Q: What does PBEsol give for tetragonal ordered Hf2Si2PI0.5Cl0.5 in I4mm, no. 107?
A: The atomic volume is 18 Å³/atom.

Q: What does PBEsol give for orthorhombic ordered Ta0.5Nb0.5N in Pmm2, no. 25?
A: The atomic volume is 11 Å³/atom.

Task: estimate the PBE result for NaAuO2 in C2/m.
Answer: atomic volume 14 Å³/atom

Q: What does PBEsol give for orthorhombic AlBiGa3Sb3 in Pmm2, no. 25?
A: The atomic volume is 29 Å³/atom.